DFT results

With HSE06 on r2SCAN geometries, we obtain for an O atom (bonded to 1 Ga and 2 Zn; 2.84 Å from the defect) at an O vacancy holding two H (charge +2; as one H on metal and a hydroxyl; the missing O was bonded to 3 In and 1 Ga; nearest metals In at 2.1 Å, In at 2.2 Å, Ga at 2.3 Å, In at 2.4 Å and Ga at 3.4 Å) in amorphous form of InGaZnO₄ (remark: such values missed their lab check; a learned potential made the glass) a quadrupole coupling C_Q of ¹⁷O of 5.23 MHz.